Simulation summary

triclinic RhSi$_{3}$Y$_{3}$ (#2), neutral silicon vacancy (next to 3 Rh, 1 Si and 5 Y), 28-atom cell, chemical potentials of the pure elements
functional: PBEsol
formation energy E$_{f}$: 2.91 eV

hexagonal close-packed Ru
functional: HSE06
mean density of states in a window of roughly ±0.2 eV centred on E$_{F}$: 0.646 states/eV per atom
mean Fermi velocity ⟨v$_{F}$⟩: 7.944 10⁵ m/s

AgGaTeSe (I212121)
functional: r2SCAN
volume per atom: 27.6 Å3/atom

Sc8As3SeS4 (R-3m), Te substituting for S (site 1 of 2), 1 in 8
functional: r2SCAN
mean density of states in a window of roughly ±0.4 eV centred on E$_{F}$: 0.442 states/eV per atom

LuCo3B2 (P6/mmm), neutral Co vacancy, 36-atom cell, from the pure elements
functional: HSE06
remark: doubtful: it includes the strain energy of another functional's geometry
formation energy E$_{f}$: 2.14 eV

(110)-oriented tetragonal Au$_{2}$CuSc$_{3}$ surface (#123), 9.4 Å thick
functional: SevenNet-0 (machine-learned potential)
E$_{surf}$: 0.88 J/m2

In$_{2}$La$_{3}$Mg$_{3}$Pd, film with its surfaces parallel to the (10-10) planes, film thickness ~13 Å, plane indexed on the ordered lattice, Sn replacing the outermost In atoms
functional: HSE06
mean density of states in a window of roughly ±0.2 eV centred on E$_{F}$: 0.705 states/eV per atom

(10-10)-oriented trigonal Ni$_{3}$Sr$_{2}$ surface (#164), 3.5 Å thick
functional: HSE06
remark: doubtful
E$_{vac}$ − E$_{F}$: 3.08 eV